C<sub>2</sub>GaGeV<sub>4</sub> (P-6m2) by r2SCAN meta-GGA → resistivity ρ at 300 K 21.2 uOhm cm
HfN<sub>6</sub>Sc<sub>8</sub> (R-3) by r2SCAN meta-GGA → resistivity ρ at 300 K 24.0 uOhm cm